Computed values

compound, symmetry, method, calculated smallest direct gap [eV]
PbLaAgSeTe2, "Cmcm, no. 63", BLYP, 1.195